{"formula": "Nb5TiCN5", "sg": "P3m1, no. 156", "case": "at 8 GPa", "xc": "DFT (PBE)", "near-Fermi-level density of states (DOS, window half-width ≈ 0.4 eV) [states/eV per atom]": 0.428}
{"formula": "Co2Ni2Cu4Al7", "sg": "P3m1", "case": "-2.4% biaxial strain in the (0001) plane", "xc": "EAM (force field)", "energy relative to the unstrained structure [meV atom⁻¹]": 9.282, "⟨σ∥⟩ (tension positive) [GPa]": -4.031}
{"formula": "Ga2S2Te", "sg": "I4_1md, no. 109", "case": "at 2 GPa", "xc": "PET-OMat-S+D3(BJ) (machine-learned potential)", "atomic volume [A^3/atom]": 23.5}
{"formula": "Pb2SnTiO6", "sg": "P4mm", "xc": "DFT-LDA", "atomic volume [A^3/atom]": 12.8}